- HfZr$_{2}$TiO$_{8}$ [Cmm2], -4.5% biaxial strain in the (001) plane: DFT-PBEsol hole mass (harmonic mean over directions) 1.995 m_e, energy relative to the unstrained cell 59.28 meV/atom, mean in-plane stress, positive in tension -17.95 GPa
- SnSi$_{5}$C$_{6}$ [P31m]: GFN1-xTB (tight binding) hole mass (harmonic mean over directions) 1.059 m_e, shear modulus (Hill average) 118.1 GPa, Young's modulus (Hill average) 294.2 GPa, elastic constant C11 366.4 GPa, elastic constant C12 122.2 GPa
- In$_{2}$GaAlO$_{6}$ [R3], +2% uniaxial strain along [0001], other dimensions held: optB88-vdW hole mass (harmonic mean over directions) 1.641 m_e
- Pb4SSeTe2 [C2/m]: DFT (LDA) (remark: doubtful) hole mass (harmonic mean over directions) 0.078 m_e
- Y2ScInN4 [P2/m]: DFT-r2SCAN hole mass (harmonic mean over directions) 0.452 m_e
- Mg$_{3}$Al$_{2}$S$_{6}$ [R3]: DFT-PBEsol hole mass (harmonic mean over directions) 1.886 m_e
- Ge$_{2}$Sc$_{2}$Se$_{5}$ [P$\bar{3}$m1]: rev-vdW-DF2 hole mass (harmonic mean over directions) 0.668 m_e
- In$_{2}$Al$_{3}$P$_{2}$As$_{3}$ [R3m], -1.5% biaxial strain in the (11-20) plane, other dimensions held: DFT-PBEsol hole mass (harmonic mean over directions) 0.237 m_e, energy relative to the unstrained cell 5.832 meV/atom, mean in-plane stress, positive in tension -2.661 GPa
- YZnGaO4 [R3m]: DFT-r2SCAN hole mass (harmonic mean over directions) 1.716 m_e
- SnMoTeO8 [P3m1]: DFT-r2SCAN (remark: doubtful) hole mass (harmonic mean over directions) 3.295 m_e
- CuInW2O8 [P2]: DFT-PBE (remark: doubtful) hole mass (harmonic mean over directions) 2.843 m_e
- LuBiAl$_{2}$O$_{6}$ [R3], -2.4% biaxial strain in the (0001) plane: DFT-PBE hole mass (harmonic mean over directions) 1.718 m_e, energy relative to the unstrained cell 17.93 meV/atom, mean in-plane stress, positive in tension -11.03 GPa